Simulation summary

We ran rev-vdW-DF2 on the band of the O-H stretch of hydrogen-bonded OH bonded to Si (2 modes per cell) at the reacting site before the step Hf-O-H* + ZrCl4 → Hf-O-ZrCl3* + HCl (earlier: HfCl4 binds at O-H and loses Cl as HCl, then H2O replaces the grafted group's Cl with OH, releasing HCl (three times)) on hydroxylated α-cristobalite SiO2(101) (single silanols, 4.9 OH/nm²) (slab model with a cell area of 1.6 nm²) (remark: not checked against measurements) and found that its absolute IR intensity A per cell (E-field perpendicular to the surface) is 440 km/mol.
When a Zn atom (bonded to 4 O; 3.24 Å from the defect) at interstitial H (charge -1; as H on metal; nearest metals In at 1.7 Å, Zn at 3.2 Å, Ga at 3.4 Å, Ga at 3.7 Å and Zn at 3.8 Å) in amorphous InGaZnO4 of low density (4.75 g/cm³) is calculated with HSE06 on r2SCAN geometries (remark: such values missed their lab check; a learned potential made the glass; usually not the lowest form at this charge), the QCC C_Q for Zn-67 is 31.7 MHz.